Q: What does r2SCAN give for Ga₂GeTe in I-42d (temperature: 300, carriers: electrons, doping: 19)?
A: The polar optical phonon (POP) fraction of intrinsic electron scattering at 300 K is 90 %, the polar optical phonon scattering rate of electrons in the pure crystal at 300 K is 4.2 per ps, the AMSET n-type conductivity at 300 K for n = 10¹⁹ cm⁻³ is 1604 S/cm, the electron deformation potential is 7.8 eV and the electronic contribution to the dielectric constant as entered in AMSET is 13.6.

Task: estimate the AMSET without the carriers' screening of phonons (r2SCAN's bands fitted to HSE06's, with spin-orbit coupling) result for wurtzite-stannite Cu2CdGeS4 in Pmn21.
Answer: polar optical phonon (POP) fraction of intrinsic electron scattering at 300 K 93 %, AMSET peak σS² along the most favourable axis divided by σS² along the least favourable axis at equal n-type doping and 300 K 1.1, peak n-type thermoelectric power factor S²σ at 300 K along the most favorable axis, from AMSET 4.4 μW/(cm K²), AMSET n-type conductivity at 300 K for n = 10¹⁹ cm⁻³ 294 S/cm and μ_n from AMSET at 300 K and 10¹⁹ electrons/cm³ 183 cm² V⁻¹ s⁻¹

Task: estimate the AMSET without the carriers' screening of phonons (r2SCAN's bands fitted to HSE06's, with spin-orbit coupling) result for AuScS2 in R-3m.
Answer: polar optical phonon (POP) fraction of intrinsic electron scattering at 300 K 94 %, AMSET peak σS² along the most favourable axis divided by σS² along the least favourable axis at equal n-type doping and 300 K 1.4, peak n-type thermoelectric power factor S²σ at 300 K along the most favorable axis, from AMSET 15.7 μW/(cm K²), AMSET n-type conductivity at 300 K for n = 10¹⁹ cm⁻³ 64 S/cm and μ_n from AMSET at 300 K and 10¹⁹ electrons/cm³ 40 cm² V⁻¹ s⁻¹

Q: What does AMSET without the carriers' screening of phonons (r2SCAN's bands fitted to HSE06's, with spin-orbit coupling) give for Cu2CdGeSe3S in Cm?
A: The polar optical phonon (POP) fraction of intrinsic electron scattering at 300 K is 96 %, the AMSET peak σS² along the most favourable axis divided by σS² along the least favourable axis at equal n-type doping and 300 K is 1.1, the peak n-type thermoelectric power factor S²σ at 300 K along the most favorable axis, from AMSET is 6.6 μW/(cm K²), the AMSET n-type conductivity at 300 K for n = 10¹⁹ cm⁻³ is 694 S/cm and the μ_n from AMSET at 300 K and 10¹⁹ electrons/cm³ is 433 cm² V⁻¹ s⁻¹.